Computed values

Q: What does GW (G0W0@PBE) give for trigonal ordered SnS1.5Se0.5 [P3m1, no. 156]?
A: The calculated min. direct gap is 1.922 eV.

Task: estimate the HSE06@PBE result for a freestanding sheet of BSb.
Answer: calculated min. direct gap 0.609 eV

Q: What does HSE give for tetragonal PbTi2SnO6 [P4/mmm, no. 123] (under 4.5 GPa pressure)?
A: The calculated min. direct gap is 2.242 eV.

Task: estimate the GGA-PBE result for alpha-quartz GeO2 (uniaxial strain ε = +1.5% along [11-20]).
Answer: calculated min. direct gap 3.287 eV
As measured, unstrained GeO2 (hexagonal, quartz type, P3121) has a band gap of 6.6 eV.